First-principles data

Crystal	System	Theory	Remark	Result
H-capped Ge(110) (H:Ge = 1:1 in the top layer) carrying 1.5 adsorbed O per nm²	reaction H2O(g) → O(surface) + H2(g), 1.36 nm² cell	r²SCAN+rVV10	this method missed its lab check on metals	mean reaction energy (from zero up to this coverage) -0.16 eV
Cl-for-O substitution in amorphous In-Zn oxide with 1 In to every 1 Zn	mean over sites	r²SCAN + transition-state theory	a learned potential made the glass; not checked against measurements; a lower hop is often missed; one hop doesn't show how mobile it is	log10 of the lowest-barrier hop's rate per second (charge +1, Cl moves to another place, at 100 °C) -14.8; log10 of the lowest-barrier hop's rate per second (charge +1, Cl moves to another place, at 250 °C) -6.8; log10 of the lowest-barrier hop's rate per second (charge +1, Cl moves to another place, at 400 °C) -2.3